PBE0-D3(BJ)/SMD//B3LYP-D4 run on cleavage of the Si–O bond of Si(OH)3-OH by F⁻ in water, 3 further explicit waters, etchant at 1 mol/L, associative path (remark: this method missed its lab check) finished: Gibbs free energy of association of the separated reactants into the reactant complex at 25 °C = 4.4 kJ/mol, Gibbs free energy of the first transition state (Si-F bond formation) relative to the separated reactants at 25 °C = 42.7 kJ/mol, Gibbs energy of the addition intermediate at 25 °C measured from the isolated reactants = 32.6 kJ/mol, ΔG(TS2, Si–O cleavage + 2 H transfers) vs. separated reactants at 25 °C = 72.2 kJ/mol, ΔG of the product complex vs. separated reactants (25 °C) = 18.5 kJ/mol
PBE0-D3(BJ)/SMD//B3LYP-D4 run on the aqueous cleavage of the Si-O bond of Si(OH)2F-OSi(OH)3 (a cluster model of SiO2) by HO2⁻ (keeping its O-O bond), 3 further explicit waters, etchant at 1 mol/L, associative path (remark: this method missed its lab check) finished: Gibbs free energy of association of the separated reactants into the reactant complex at 25 °C = -38.0 kJ/mol, Gibbs free energy of the first transition state (Si-O bond formation) relative to the separated reactants at 25 °C = -3.8 kJ/mol, Gibbs energy of the addition intermediate at 25 °C measured from the isolated reactants = -27.0 kJ/mol, ΔG‡(TS2) with respect to the separated reactants for Si–O bond scission at 25 °C = 20.8 kJ/mol, ΔG of the product complex vs. separated reactants (25 °C) = -18.3 kJ/mol
ωB97M-V/C-PCM//B3LYP-D4 run on Si-Si bond cleavage in SiH2(OH)-SiH(SiH3)2 (a cluster model of silicon) by HF in aqueous solution, 3 further explicit waters, etchant at 1 mol/L, associative path (remark: this method missed its lab check) finished: Gibbs free energy of association of the separated reactants into the reactant complex at 25 °C = 23.8 kJ/mol, relative Gibbs energy of TS1 (Si-F bond forming and H transfer, 25 °C, separated reactants taken as zero) = 63.9 kJ/mol, G_rel of the 1st intermediate (adduct, T = 25 °C, referenced to separated reactants) = 59.1 kJ/mol, relative Gibbs energy of TS2 (Si-Si cleavage, 25 °C, separated reactants = 0) = 77.1 kJ/mol, ΔG(IM2) relative to isolated reactants (bond cleaved, new group on central atom, T = 25 °C) = 62.0 kJ/mol, free energy of the third transition state (3 hydrogen transfers) relative to the isolated reactants at 25 °C = 74.2 kJ/mol
LC-ωPBE-D3(BJ)/SMD//B3LYP-D4 run on Ga–O bond cleavage in Ga(OH)F(H2O)-OGa(OH)2(H2O) (a cluster model of Ga2O3) by HF2⁻ in aqueous solution, 3 further explicit waters, etchant at 1 mol/L, a path on which the metal first binds the new group (remark: this method missed its lab check; includes the metal's uptake of water; the metal may hold too few waters; forms with a further bridge, which can be much lower, were left out) finished: Gibbs free energy of association of the separated reactants into the reactant complex at 25 °C = -3.0 kJ/mol, Gibbs free energy of the first transition state (Ga-F bond formation) relative to the separated reactants at 25 °C = 20.3 kJ/mol, free-energy difference at 25 °C (first intermediate, with the bond intact and a non-water entering group attached to the metal, minus separated reactants) = -24.9 kJ/mol, G_rel(TS2) at 25 °C (Ga–F bond making, isolated reactants = 0) = 0.2 kJ/mol, Gibbs free energy of the second intermediate (bond intact, new non-water ligand on the metal) relative to the separated reactants at 25 °C = -41.8 kJ/mol, Gibbs free energy of TS3 (Ga-O bond cleavage) relative to the separated reactants at 25 °C = -5.9 kJ/mol
LC-ωPBE-D3(BJ)/SMD//B3LYP-D4 run on the aqueous cleavage of the Ge-O bond of GeCl(OH)2-OGeH3 (a cluster model of GeO2) by OH⁻, 3 further explicit waters, etchant at 1 mol/L, associative path (remark: this method missed its lab check) finished: Gibbs free energy of association of the separated reactants into the reactant complex at 25 °C = -9.6 kJ/mol, Gibbs free energy of the first transition state (Ge-O bond formation and 2 H transfers) relative to the separated reactants at 25 °C = 23.7 kJ/mol, G_rel of the 1st intermediate (adduct, T = 25 °C, referenced to separated reactants) = -36.4 kJ/mol, free energy of the second transition state (2 hydrogen transfers) with respect to the isolated reactants at 25 °C = 18.1 kJ/mol, Gibbs free energy of the second intermediate (adduct) relative to the separated reactants at 25 °C = 14.5 kJ/mol, Gibbs free energy of TS3 (Ge-O bond cleavage) relative to the separated reactants at 25 °C = 22.0 kJ/mol
ωB97M-V/C-PCM//B3LYP-D4 run on HF-mediated Y–O bond scission in the Y2O3 model cluster Y(OH)F(H2O)-OY(OH)2(H2O) in water, 3 further explicit waters, etchant at 1 mol/L, a path on which the metal first binds the new group (remark: this method missed its lab check; includes the metal's uptake of water; the metal may hold too few waters; forms with a further bridge, which can be much lower, were left out) finished: Gibbs free energy of association of the separated reactants into the reactant complex at 25 °C = -147.9 kJ/mol, Gibbs free energy of the first transition state (Y-F bond formation) relative to the separated reactants at 25 °C = -94.0 kJ/mol, free-energy difference at 25 °C (first intermediate, with the bond intact and a non-water entering group attached to the metal, minus separated reactants) = -172.1 kJ/mol, Gibbs free energy of the second intermediate (bond intact, new non-water ligand on the metal) relative to the separated reactants at 25 °C = -116.7 kJ/mol, Gibbs free energy of TS3 (Y-O bond cleavage) relative to the separated reactants at 25 °C = -117.4 kJ/mol, ΔG of the product complex vs. separated reactants (25 °C) = -99.6 kJ/mol
r²SCAN-D4/SMD//B3LYP-D4 run on the aqueous cleavage of the Ge-H bond of Ge(SiH3)3-H (a cluster model of SiGe) by F⁻, 3 further explicit waters, etchant at 1 mol/L, direct path with no adduct (remark: this method missed its lab check) finished: Gibbs free energy of association of the separated reactants into the reactant complex at 25 °C = 36.5 kJ/mol, Gibbs energy of the first transition state relative to the separated reactants (Ge-F forms, Ge-O forms and Ge-H breaks, 25 °C) = 179.0 kJ/mol, ΔG(INT) relative to isolated reactants (bond cleaved, new group on central atom, T = 25 °C) = 175.0 kJ/mol, Gibbs free energy of the second transition state (H transfer) relative to the separated reactants at 25 °C = 169.9 kJ/mol, ΔG of the product complex vs. separated reactants (25 °C) = 59.7 kJ/mol
ωB97M-V/C-PCM//B3LYP-D4 run on Ga(OH)2(H2O)–PH2 + H3O⁺(aq) (Ga–P acid hydrolysis, GaP cluster model), 2 further explicit waters, etchant at 1 mol/L, hydrolysis (remark: this method missed its lab check; includes the metal's uptake of water; the metal may hold too few waters) finished: Gibbs free energy of association of the separated reactants into the reactant complex at 25 °C = -39.5 kJ/mol, Gibbs energy of the first transition state relative to the separated reactants (3 H transfers, 25 °C) = 32.6 kJ/mol, ΔG of the product complex vs. separated reactants (25 °C) = -24.1 kJ/mol
r²SCAN-D4/SMD//B3LYP-D4 run on H2SO4-assisted SiF3-NHSiH3 + H2O reaction (aqueous Si–N cleavage, silicon nitride cluster model), 3 further explicit waters, etchant at 1 mol/L, its parts already together, associative path (remark: this method missed its lab check) finished: Gibbs free energy of association of the separated reactants into the reactant complex at 25 °C = 25.0 kJ/mol, Gibbs free energy of the first transition state (Si-O bond formation) relative to the separated reactants at 25 °C = 42.9 kJ/mol, G_rel of the 1st intermediate (adduct, T = 25 °C, referenced to separated reactants) = 15.5 kJ/mol, Gibbs free energy of the second transition state (H transfer) relative to the separated reactants at 25 °C = 15.8 kJ/mol, Gibbs free energy of the second intermediate (adduct) relative to the separated reactants at 25 °C = 15.6 kJ/mol, Gibbs free energy of TS3 (Si-O bond formation) relative to the separated reactants at 25 °C = 16.7 kJ/mol
r²SCAN-D4/SMD//B3LYP-D4 run on the aqueous cleavage of the Al-Sb bond of Al(OH)2(H2O)-SbH2 (a cluster model of AlSb) by water, 3 further explicit waters, in pure water, hydrolysis (remark: this method missed its lab check; includes the metal's uptake of water; the metal may hold too few waters) finished: Gibbs free energy of association of the separated reactants into the reactant complex at 25 °C = -21.1 kJ/mol, Gibbs energy of the first transition state relative to the separated reactants (Al-Sb breaks, 25 °C) = 0.8 kJ/mol, Gibbs energy of the intermediate relative to the separated reactants (with the bond broken and no new group other than water on the metal, 25 °C) = -12.4 kJ/mol, Gibbs free energy of the second transition state (H transfer) relative to the separated reactants at 25 °C = -16.2 kJ/mol, ΔG of the product complex vs. separated reactants (25 °C) = -85.2 kJ/mol
LC-ωPBE-D3(BJ)/SMD//B3LYP-D4 run on Si–N bond cleavage in Si(CH3)2(NH2)-NHSiH3 (a cluster model of SiCN) by OH⁻ in aqueous solution, 3 further explicit waters, etchant at 1 mol/L, associative path (remark: this method missed its lab check) finished: Gibbs free energy of association of the separated reactants into the reactant complex at 25 °C = 35.7 kJ/mol, Gibbs free energy of the first transition state (Si-O bond formation) relative to the separated reactants at 25 °C = 78.4 kJ/mol, Gibbs energy of the addition intermediate at 25 °C measured from the isolated reactants = 74.0 kJ/mol, Gibbs energy of the Si–N cleavage/H-transfer transition state TS2 at 25 °C relative to the reactants at infinite separation = 90.2 kJ/mol, ΔG of the product complex vs. separated reactants (25 °C) = -6.4 kJ/mol
ωB97M-V/SMD//B3LYP-D4 run on aqueous-phase scission of the silicon–oxygen bond in Si(OH)3-OSi(OH)3 (a molecular model for SiO2) by H2O2 (whose oxygen–oxygen bond stays intact), 3 further explicit waters, etchant at 1 mol/L, associative path (remark: this method missed its lab check) finished: Gibbs free energy of association of the separated reactants into the reactant complex at 25 °C = 10.4 kJ/mol, relative Gibbs energy of TS1 (Si-O bond forming and H transfer, 25 °C, separated reactants taken as zero) = 74.7 kJ/mol, G_rel of the 1st intermediate (adduct, T = 25 °C, referenced to separated reactants) = 69.2 kJ/mol, Gibbs free energy of the second transition state (H transfer) relative to the separated reactants at 25 °C = 75.2 kJ/mol, Gibbs free energy of the second intermediate (adduct) relative to the separated reactants at 25 °C = 75.0 kJ/mol, Gibbs free energy of TS3 (Si-O bond cleavage) relative to the separated reactants at 25 °C = 75.2 kJ/mol
DLPNO-CCSD(T)/CBS//B3LYP-D4 plus ωB97M-V/SMD solvation run on NH3-mediated hydrolytic cleavage of the silicon–hydrogen bond of SiH(SiH3)2-H (a molecular model of silicon) in water, 3 further explicit waters, etchant at 1 mol/L, associative path (remark: this method missed its lab check) finished: Gibbs free energy of association of the separated reactants into the reactant complex at 25 °C = 30.1 kJ/mol, relative Gibbs energy of TS1 (Si-O bond forming and H transfer, 25 °C, separated reactants taken as zero) = 92.3 kJ/mol, Gibbs energy of the addition intermediate at 25 °C measured from the isolated reactants = 87.1 kJ/mol, Gibbs free energy ΔG at 25 °C of the second transition state, in which the Si–H bond breaks and hydrogen is transferred, referenced to infinitely separated reactants = 106.5 kJ/mol, ΔG of the product complex vs. separated reactants (25 °C) = -20.0 kJ/mol
r²SCAN-D4/SMD//B3LYP-D4 run on the aqueous cleavage of the Ta-O bond of TaO(OH)2-OTaO(OH)2 (a cluster model of Ta2O5) by acid hydrolysis with H3O⁺, 6 further explicit waters, etchant at 1 mol/L, hydrolysis (remark: this method missed its lab check; includes the metal's uptake of water; the metal may hold too few waters; forms with a further bridge, which can be much lower, were left out) finished: Gibbs free energy of association of the separated reactants into the reactant complex at 25 °C = -107.0 kJ/mol, ΔG‡ (Ta–O cleavage, 25 °C, vs. separated reactants) = -14.9 kJ/mol, ΔG of the product complex vs. separated reactants (25 °C) = -61.0 kJ/mol
r²SCAN-D4/SMD//B3LYP-D4 run on the aqueous cleavage of the Si-Ge bond of SiH2(GeH3)-GeH3 (a cluster model of SiGe) by acid hydrolysis with H3O⁺, 3 further explicit waters, etchant at 1 mol/L, direct path with no adduct (remark: this method missed its lab check; probably too high, as the hydronium must stay beside the bond) finished: Gibbs free energy of association of the separated reactants into the reactant complex at 25 °C = 36.6 kJ/mol, ΔG‡ relative to separated reactants (Si–O forming, Si–Ge breaking, 2 H transfers, 25 °C) = 157.6 kJ/mol, ΔG of the product complex vs. separated reactants (25 °C) = -1.8 kJ/mol
LC-ωPBE-D3(BJ)/SMD//B3LYP-D4 run on the aqueous oxidation of the Ge-Ge bond of GeH(GeH3)(OH)-GeH3 (a cluster model of germanium) by HO2⁻, 3 further explicit waters, etchant at 1 mol/L, one-step oxidation (remark: this method missed its lab check) finished: Gibbs free energy of association of the separated reactants into the reactant complex at 25 °C = 12.9 kJ/mol, Gibbs energy of the transition state relative to the separated reactants (2 Ge-O bonds form, Ge-Ge breaks, O-O breaks and H transfer, 25 °C) = 110.1 kJ/mol, ΔG of the product complex vs. separated reactants (25 °C) = -347.3 kJ/mol
ωB97M-V/C-PCM//B3LYP-D4 run on the aqueous cleavage of the Ti-O bond of TiF3-OTi(OH)3 (a cluster model of TiO2) by OH⁻, 3 further explicit waters, etchant at 1 mol/L, hydrolysis (remark: this method missed its lab check; includes the metal's uptake of water; the metal may hold too few waters; forms with a further bridge, which can be much lower, were left out) finished: Gibbs free energy of association of the separated reactants into the reactant complex at 25 °C = -98.3 kJ/mol, ΔG‡ (Ti–O cleavage, 25 °C, vs. separated reactants) = -60.0 kJ/mol, ΔG of the product complex vs. separated reactants (25 °C) = -86.8 kJ/mol
DLPNO-CCSD(T)/CBS//B3LYP-D4 plus ωB97M-V/SMD solvation run on the aqueous cleavage of the Si-N bond of Si(NH2)(OH)2-NH2 (a cluster model of silicon nitride) by HF, 3 further explicit waters, etchant at 1 mol/L, associative path (remark: this method missed its lab check) finished: Gibbs free energy of association of the separated reactants into the reactant complex at 25 °C = -10.2 kJ/mol, Gibbs free energy of the first transition state (Si-F bond formation) relative to the separated reactants at 25 °C = 17.1 kJ/mol, Gibbs energy of the addition intermediate at 25 °C measured from the isolated reactants = -47.7 kJ/mol, ΔG‡(TS2) with respect to the separated reactants for Si–N bond scission at 25 °C = -32.5 kJ/mol, ΔG of the product complex vs. separated reactants (25 °C) = -91.8 kJ/mol
ωB97M-V/SMD//B3LYP-D4 run on HF-induced Ge–H bond rupture in GeF3-H in aqueous media, 3 further explicit waters, etchant at 1 mol/L, associative path (remark: this method missed its lab check) finished: Gibbs free energy of association of the separated reactants into the reactant complex at 25 °C = 31.6 kJ/mol, G_rel of the 1st intermediate (adduct, T = 25 °C, referenced to separated reactants) = 13.0 kJ/mol, Gibbs free energy of TS2 (Ge–F bond formation with H transfer) relative to the separated reactants at 25 °C = 50.3 kJ/mol, Gibbs free energy of the second intermediate (adduct) relative to the separated reactants at 25 °C = 10.2 kJ/mol, Gibbs energy of the third transition state relative to the separated reactants (Ge-H breaks and H transfer, 25 °C) = 84.1 kJ/mol, ΔG of the product complex vs. separated reactants (25 °C) = -29.4 kJ/mol
LC-ωPBE-D3(BJ)/SMD//B3LYP-D4 run on Si-C bond breaking by aqueous F⁻ etchant on SiC or SiCO (both represented by the Si(OH)3-CH2SiH3 cluster), 3 further explicit waters, etchant at 1 mol/L, associative path (remark: this method missed its lab check) finished: Gibbs free energy of association of the separated reactants into the reactant complex at 25 °C = 18.1 kJ/mol, Gibbs energy of the addition intermediate at 25 °C measured from the isolated reactants = 52.6 kJ/mol, Gibbs energy of the Si–C cleavage/H-transfer transition state (TS2) at 25 °C measured from the reactants at infinite separation = 155.9 kJ/mol, ΔG of the product complex vs. separated reactants (25 °C) = -41.9 kJ/mol
LC-ωPBE-D3(BJ)/SMD//B3LYP-D4 run on OH⁻ attack in aqueous solution that breaks the Si–Si bond of SiH-Si below the dimer of a nine-atom Si(100) cluster passivated with hydrogen, 3 further explicit waters, etchant at 1 mol/L, associative path (remark: this method missed its lab check) finished: Gibbs free energy of association of the separated reactants into the reactant complex at 25 °C = 32.0 kJ/mol, Gibbs free energy of the first transition state (Si-O bond formation) relative to the separated reactants at 25 °C = 57.7 kJ/mol, G_rel of the 1st intermediate (adduct, T = 25 °C, referenced to separated reactants) = 46.1 kJ/mol, relative Gibbs energy of TS2 (Si-Si cleavage, 25 °C, separated reactants = 0) = 70.8 kJ/mol, ΔG(IM2) relative to isolated reactants (bond cleaved, new group on central atom, T = 25 °C) = 50.5 kJ/mol, free energy of the third activated complex (H transfer) relative to the sum of the individual reactant free energies at 25 °C = 51.9 kJ/mol
LC-ωPBE-D3(BJ)/SMD//B3LYP-D4 run on breaking of the Si-O bond in a cluster model of SiO2, Si(OH)3-OSiH3, on reaction with F⁻ in the aqueous phase, 2 further explicit waters, etchant at 1 mol/L, associative path (remark: this method missed its lab check) finished: Gibbs free energy of association of the separated reactants into the reactant complex at 25 °C = 1.7 kJ/mol, Gibbs free energy of the first transition state (Si-F bond formation) relative to the separated reactants at 25 °C = 31.7 kJ/mol, Gibbs energy of the addition intermediate at 25 °C measured from the isolated reactants = 16.4 kJ/mol, ΔG‡(TS2) with respect to the separated reactants for Si–O bond scission at 25 °C = 51.3 kJ/mol, ΔG of the product complex vs. separated reactants (25 °C) = 23.7 kJ/mol
ωB97M-V/SMD//B3LYP-D4 run on Ga–As bond cleavage in GaCl2(H2O)-AsH2 (a cluster model of GaAs) by OH⁻ in aqueous solution, 3 further explicit waters, etchant at 1 mol/L, hydrolysis (remark: this method missed its lab check; includes the metal's uptake of water; the metal may hold too few waters) finished: Gibbs free energy of association of the separated reactants into the reactant complex at 25 °C = -61.7 kJ/mol, Gibbs energy of the first transition state relative to the separated reactants (Ga-As breaks, 25 °C) = 45.8 kJ/mol, Gibbs energy of the intermediate relative to the separated reactants (with the bond broken and no new group other than water on the metal, 25 °C) = 22.2 kJ/mol, ΔG of the product complex vs. separated reactants (25 °C) = -59.7 kJ/mol
PBE0-D3(BJ)/SMD//B3LYP-D4 run on the aqueous cleavage of the Si-Si bond of SiH(SiH3)2-SiH3 (a cluster model of silicon) by HF with H3O⁺, 3 further explicit waters, etchant at 1 mol/L, its parts already together, associative path (remark: this method missed its lab check) finished: Gibbs free energy of association of the separated reactants into the reactant complex at 25 °C = 30.6 kJ/mol, Gibbs free energy of the first transition state (Si-F bond formation and 4 H transfers) relative to the separated reactants at 25 °C = 139.6 kJ/mol, Gibbs energy of the addition intermediate at 25 °C measured from the isolated reactants = 140.4 kJ/mol, free energy of the second transition state (Si–Si bond breaking with hydrogen transfer) with respect to the isolated reactants at 25 °C = 154.3 kJ/mol, ΔG of the product complex vs. separated reactants (25 °C) = -2.1 kJ/mol